amorphous HfO2 with 6.7 OH per nm², reaction O-[C3H9Si]* + ZrCp(NMe2)3 → O-Zr(C5H5)(NMe2)2* + [C3H9Si]NMe2 (ZrCp(NMe2)3 = (cyclopentadienyl)tris(dimethylamido)zirconium) at a full inhibitor layer of (dimethylamino)trimethylsilane (bound by SiMe3(NMe2) + H* → SiC3H9* + C2H7N; 2.5 per nm²), less one molecule per cell,, 1.19 nm² cell, gas at 10 Pa by transition-state theory on ωB97M-V//r2SCAN+rVV10 (remark: not checked against measurements; from a constrained structure, not a true saddle; one patch of a glass that a learned potential made; with estimated vibrations) -> log10(k/s⁻¹) from the adsorbed state at 250 °C -7.2
α-cristobalite SiO₂(101) slab terminated with chlorine at 4.9 atoms/nm², reaction RuCp2 → Ru(C5H5)* + C5H5* (opening one of the surface's Si-O bonds; RuCp2 = bis(cyclopentadienyl)ruthenium), 1.63 nm² cell, gas at 10 Pa by transition-state theory on ωB97M-V//r2SCAN+rVV10 (remark: r2SCAN+rVV10 missed its lab check on sticking probabilities; other bonds change too; with estimated vibrations) -> log10(k/s⁻¹) from the adsorbed state at 250 °C -44.3